monoclinic MgCdTeSe [Cc] was studied in SCAN+rVV10 (remark: doubtful: it includes the strain energy of another functional's geometry), where its mixing energy relative to MgCdSe<sub>2</sub> and MgCdTe<sub>2</sub> in the I-42d structure equals 8.283 meV/atom.